rubidium manganate (Pnma) was studied in r²SCAN+U, where its shear modulus G equals 15 GPa and its tensile modulus equals 38 GPa.
Within r2SCAN, the (1 0 0) surface of half-Heusler ScPdBi is found to have a WF of 3.65 eV.
Within r2SCAN, KMo3Te3 (P63/m) is found to have an incompressibility of 30 GPa.
lithium zinc phosphide (F-43m) was studied in r2SCAN, where its incompressibility equals 72 GPa.